With r2SCAN, we obtain for Heusler Rh2MnGe in Fm-3m a modulus of volume elasticity of 209 GPa, a shear modulus G of 65 GPa and a modulus of elasticity of 178 GPa.
With r2SCAN, we obtain for Bi2UO6 in P-3m1 a modulus of volume elasticity of 161 GPa, a shear modulus G of 54 GPa and a modulus of elasticity of 145 GPa.
Calculations on Rb2Li3InS4 in #72 with r2SCAN yield a modulus of volume elasticity of 25 GPa, a shear modulus G of 15 GPa and a modulus of elasticity of 38 GPa.
With r²SCAN+rVV10, we obtain for Zr3Hg2H4 in #139 a modulus of volume elasticity of 116 GPa, a shear modulus G of 36 GPa and a modulus of elasticity of 99 GPa.